formula	system	method	remark	Ga 1s BE shift (initial state only) vs. mean Ga BE of the defect-free film [eV]	initial-state Ga 1s core-level binding energy shift relative to the same atom in the defect-free structure [eV]
non-crystalline InGaZnO₄	Ga atom (bonded to 4 O; 2.61 Å from the defect) at an O vacancy (charge +2; the missing O was bonded to 1 In and 2 Ga; nearest metals In at 2.1 Å, Ga at 2.6 Å, Ga at 2.7 Å, Ga at 2.8 Å and Zn at 3.0 Å)	DFT-r2SCAN	not checked against measurements; a learned potential made the glass; includes a lasting rearrangement of the glass; without the cell's charged background, about 0.2 eV higher per unit of positive charge; with the core hole its sign may differ	-0.07	-0.46
amorphous In-Ga-Zn-O (In:Ga:Zn = 2:1:1)	Ga atom (bonded to 4 O; 3.93 Å from the defect) at interstitial H (charge -1; as H on metal; nearest metals Zn at 1.7 Å, In at 2.0 Å, Ga at 2.7 Å, In at 3.2 Å and In at 3.3 Å)	DFT-r2SCAN	not checked against measurements; a learned potential made the glass; usually not the lowest form at this charge; without the cell's charged background, about 0.2 eV higher per unit of positive charge; with the core hole its sign may differ	0.14	-0.09
amorphous In-Ga-Zn-O (In:Ga:Zn = 2:3:1)	Ga atom (neighbours O at 1.95, 1.97, 1.97, 1.98, 2.02 and 2.07 Å; nearest metal Ga at 2.84 Å; 3.64 Å from the defect) at an O vacancy (charge +2; the missing O was bonded to 1 In and 2 Ga; nearest metals In at 2.1 Å, Ga at 2.3 Å, Ga at 2.5 Å, Ga at 2.6 Å and Ga at 3.5 Å)	DFT-r2SCAN	not checked against measurements; a learned potential made the glass; without the cell's charged background, about 0.2 eV higher per unit of positive charge; with the core hole its sign may differ	-0.38	-0.50
amorphous Ga2O3	Ga atom (bonded to 5 O; 3.06 Å from the defect) at interstitial H (charge +1; as a hydroxyl; nearest metals Ga at 2.3 Å, Ga at 2.4 Å, Ga at 2.5 Å, Ga at 2.7 Å and Ga at 3.1 Å)	DFT-r2SCAN	not checked against measurements; a learned potential made the glass; without the cell's charged background, about 0.2 eV higher per unit of positive charge; with the core hole its sign may differ	0.21	0.22